the gas-phase ligand exchange MoO2(acac)2 + SiH(CH3)3 → MoH(O)2(acac) + Si(CH3)3(OC(CH3)(CHC(CH3)(O))), acac: acetylacetonate by transition-state theory with Eckart tunneling on PW6B95-D3(BJ)//ωB97X-D3(BJ) (remark: not checked against measurements; part of the path wasn't followed, so the barrier may be higher) => log10 of the rate constant in cm³ molecule⁻¹ s⁻¹ (100 °C, high-pressure limit) -33.6, log10 of the rate constant in cm³ molecule⁻¹ s⁻¹ (200 °C, high-pressure limit) -29.8, log10 of the rate constant in cm³ molecule⁻¹ s⁻¹ (300 °C, high-pressure limit) -27.4, log10 of the rate constant in cm³ molecule⁻¹ s⁻¹ (400 °C, high-pressure limit) -25.6